N12 gives the Ca4Zn3In (100) surface (space group I4/mmm) (slab thickness = 7.8 Å) (remark: doubtful: it includes the strain energy of another functional's geometry) an E_surf of 0.79 J m⁻².

HSE06 predicts that a Nb dopant on a Zr site (Nb_Zr) in a sheet of ZrTiI4 (1 in every 6 substituted) (remark: doubtful) has a calculated largest eigenvalue gap in the neighborhood of the Fermi level of 0.975 eV and a calculated occupied-unoccupied gap of 0.975 eV.

r²SCAN+D3(BJ)-ATM predicts that a neutral missing Si atom (v_Si) (8-fold site) in CaZn4Si3 (space group P4/mmm) (relative to the pure elements, supercell of 32 atoms) has a defect formation enthalpy ΔHf of 0.22 eV.

vdW-DF2 predicts that Ga2AlPSb2 (space group I-4m2) has a calculated largest eigenvalue gap in the neighborhood of the Fermi level of 0.382 eV and a calculated occupied-unoccupied gap of 0.382 eV.

HSE06 gives NbV2Mo3Si2 (space group C2) a density of states within about 0.4 eV of the Fermi energy of 0.323 states/eV per atom and a mixing energy relative to V3Mo3Si2 and Nb3Mo3Si2 in the R32 structure of 28.48 meV atom⁻¹.

PBEsol gives the NbWMo2 (110) surface (space group F-43m) (slab thickness = 6.7 Å) a density of states within about 0.2 eV of the Fermi energy of 1.085 states/eV per atom.

HSE12s gives the Ba5P4 (001) surface (space group Cmce) (slab thickness = 12.5 Å) an ionization potential (IP) of 2.20 eV.

PBEsol+DMFT predicts that NbV4Fe5 (space group P4/mmm) has a maximum long-time d-shell magnetic moment in the paramagnetic phase of 0.698 μB, an instantaneous d-shell moment (maximum over sites) of 1.862 μB and a ratio of the quasiparticle effective mass to the band mass of 1.658.